Computed values

Calculations on the V(Mg)⁰ defect (6-fold site) in ordered Mg₁.₅Zn₀.₅SnO₄ [Imm2] (28-atom cell) with r²SCAN yield an average outward breathing displacement of the defect's nearest neighbours of 0.197 Å and a maximum host-atom displacement of 0.300 Å.
Calculations on the Mn(Nb) defect in 2H-niobium(IV) sulfide (1 in 8) with rVV10 yield a largest atomic spin magnetic moment of 1.262 μB.